Calculated properties

At the r2SCAN with the gap of HSE06, with independent particles level, ordered MgSe$_{0.2}$S$_{0.8}$ [R$\bar{3}$m] shows a largest principal refractive index at 532 nm of 2.37. According to a learned potential, quasi-harmonic to first order, on a structure that the potential relaxed and DFT didn't, YS [Fm-3m] has a MLIP-predicted CLTE at T = 300 K, averaged over the three axes of 10.7 ppm/K, a mean linear thermal expansion coefficient from 300 to 1000 K predicted by a machine-learning potential of 11.4 ppm/K, an average Grüneisen parameter at 300 K from a machine-learning potential of 1.87, a thermal pressure coefficient at 300 K from a machine-learning potential of 3.42 MPa/K, a MLIP-predicted coefficient of thermal expansion α$_a$ at 300 K of 10.7 ppm/K and a linear thermal expansion coefficient along the b axis at 300 K from a machine-learned potential of 10.7 ppm/K. According to Meep, on r2SCAN+U with the gap of HSE06, Mg$_{11}$V$_6$O$_{26}$ [P$\bar{1}$] (gap: HSE06, wavelength: 223, period: 100, width: 30, height: 150) has a WGP ER (λ = 223 nm) of 15.9 dB and a wire-grid polarizer transmittance at 223 nm of 50 %. According to HSE, BiMg$_2$O$_4$ [C2/m] has a calculated bandgap of 0.5 eV.